Simulation summary

* Co2Fe in Cmcm: DFT-r2SCAN unscreened plasma energy of free electrons 7.44 eV, least unscreened plasma energy over polarisations 7.16 eV, lowest plasmon 8.77 eV, plasmonic quality −ε1/ε2 at 633 nm 0.14, sunlight absorbed by an opaque piece 33 %, daylight through a 10 nm film 26 %
* AlAu3Sr2 in Pmm2: DFT-r2SCAN electrons per atom (filled shells, Au 5d) 9.8, band centre from the Fermi level (filled shells, Au 5d) -4.73 eV, electrons per atom (filled shells, Al 3p) 2.6, band centre from the Fermi level (filled shells, Al 3p) -2.36 eV
* MgCu2-type Ni2Yb: DFT-r2SCAN elastic constant (C11) 175 GPa, elastic constant (C12) 91.4 GPa, elastic constant (C44) 63.3 GPa
* Cu3Ni2La in P6/mmm: DFT-r2SCAN interband ε2 (3 eV) 9.8, interband ε2 (5 eV) 6.0
* Ni4AlGe3 in Cm: DFT-r2SCAN field gradient Vzz (Al) -3.96 ×10²¹ V/m², field gradient's asymmetry (Al) 0.34, quadrupole coupling size (Al) 14.0 MHz, highest NQR line (Al) 4.12 MHz
* Ni3MgCaB in P6/mmm: DFT-r2SCAN states at the Fermi level per eV per atom of its element (Ca 3d) 0.28, states at the Fermi level per eV per atom of its element (Ni 3d) 0.37, states at the Fermi level per eV per atom of its element (B 2p) 0.38
* Rb5Li6B11O22 in C2: DFT-r2SCAN nearest neighbours (B–O) 1.33 Å, nearest neighbours (Li–O) 1.84 Å, nearest neighbours (Rb–O) 2.70 Å
* cesium tetrathiomolybdate in Pnma: r²SCAN+rVV10 bulk over shear modulus 1.86, longitudinal sound speed 2.87 km/s, transverse sound speed 1.61 km/s, mean sound speed 1.79 km/s, Debye temperature 167 K, minimum lattice thermal conductivity 0.33 W/(m K)